Simulation summary

compound & space group & functional & mean imaginary part of the interband dielectric function from 800 to 2500 nm \\
\hline
tetragonal Y$_{2}$MgSn$_{2}$ & P4/mbm & DFT-r2SCAN & 20 \\
ScHf2P2 & P4/mbm & DFT-r2SCAN & 30 \\
tetragonal BaRh$_{2}$SnP & I4mm & DFT-r2SCAN & 20 \\
Ir2ZrSn & P63/mmc & DFT-r2SCAN & 25 \\
orthorhombic NdPtGe$_{2}$ & Immm & DFT-r2SCAN & 24 \\
hexagonal Zr$_{3}$IrAu$_{2}$Zn$_{3}$ & P$\bar{6}$2m & DFT-r2SCAN & 34 \\
orthorhombic ordered LaIn$_{1.5}$Ga$_{0.5}$ & Fmmm & DFT-r2SCAN & 19 \\
tetragonal Hf$_{2}$VPtN & P4/mmm & DFT-r2SCAN & 27 \\
LaPdAuSn & P-6m2 & DFT-r2SCAN & 33 \\
rhombohedral Sc$_{4}$MgRhGa$_{2}$ & R$\bar{3}$m & DFT-r2SCAN & 27 \\
orthorhombic VMnNiPt & Pmmm & DFT-r2SCAN & 25 \\
tetragonal SrRuRhB$_{2}$ & I$\bar{4}$m2 & DFT-r2SCAN & 3.3 \\
NiSi3 & P21/m & DFT-r2SCAN & 38 \\
monoclinic Pd$_{2}$CuAg$_{2}$ & C2/c & DFT-r2SCAN & 23 \\
hexagonal Sc$_{4}$CuAuC$_{2}$ & P$\bar{6}$m2 & DFT-r2SCAN & 18 \\
orthorhombic HfRhIrCu & Pmmm & DFT-r2SCAN & 24 \\